Computed values

| Formula | Space group | Functional | Remark | Formation enthalpy [eV/atom] |
|---|---|---|---|---|
| NbMn3Te4 | P-43m | PET-OMat-S (machine-learned potential) | - | -0.2 |
| MgSc2SnN4 | Pmm2, #25 | PET-MAD-S 1.6 (machine-learned potential) | - | -1.3 |
| NaCdPbSb | F-43m, #216 | LDA | - | -0.1 |
| MgGeIn2O5 | P3m1, #156 | LDA | doubtful: it includes the strain energy of another functional's geometry | -1.8 |